Calculated properties

According to r²SCAN, Ni$_{4}$AuIn in C2/m has a volume of 13.1 Å³/atom.

According to HSE06, Ba$_{2}$Zn$_{2}$PBiO in Cm has a volume of 24.5 Å³/atom.

According to r²SCAN, CoNiAl$_{2}$ in Pmma has a volume of 11.5 Å³/atom.

According to PET-OMAD-S (machine-learned potential), CdLi$_{4}$As$_{2}$ in R$\bar{3}$m has a volume of 16.7 Å³/atom.